Computed values

Calculations on rhombohedral CaAl2HfO6 in R32 with DFT (PBEsol) (remark: doubtful: it includes the strain energy of another functional's geometry) yield an E_f of -3.2 eV/atom.
With MACE-MPA-0 (machine-learned potential), we obtain for trigonal LiAgSn2 in P-3m1 an E_f of -0.1 eV/atom.
With r2SCAN meta-GGA, we obtain for trigonal WNbC in P3m1 an E_f of -0.4 eV/atom.
With DFT (PBEsol), we obtain for monoclinic TiGe3Si2N8 in Pm an E_f of -0.7 eV/atom.
With SevenNet-0 (machine-learned potential), we obtain for monoclinic Hf2SnGeO8 in Cm an E_f of -2.6 eV/atom.
With MS2, we obtain for tetragonal Cu2CdSnO4 in I4mm (remark: doubtful: it includes the strain energy of another functional's geometry) an E_f of -0.8 eV/atom.
Calculations on rhombohedral IrCu in R-3m with MACE-MPA-0 (machine-learned potential) yield an E_f of 0.1 eV/atom.
Calculations on monoclinic Zr4PtZn in C2/m with SCAN (remark: doubtful: it includes the strain energy of another functional's geometry) yield an E_f of -0.6 eV/atom.
Calculations on MnNi3Al2 in I4/mmm (I4/mmm order with 67% unlike pairs) with DFT (PBEsol) yield an E_f of -0.5 eV/atom.
Calculations on orthorhombic Cu2Ta2P3Cl3 in Amm2 with DFT (PBE) yield an E_f of -0.4 eV/atom.
With SCAN, we obtain for LaYTi2O6 in Pm (remark: doubtful: it includes the strain energy of another functional's geometry) an E_f of -3.4 eV/atom.
With DFT (PBEsol), we obtain for orthorhombic Ag3Cu3In2 in Pmm2 (remark: doubtful: it includes the strain energy of another functional's geometry) an E_f of 0.0 eV/atom.